Calculated properties

| Formula | Symmetry | Functional | Remark | Enthalpy of mixing ΔH_mix from the I4/mcm end members CoSi₂ and RhSi₂ [meV per atom] |
|---|---|---|---|---|
| CoRh₃Si₈ | P422 | MS2 | doubtful: it includes the strain energy of another functional's geometry | 19.82 |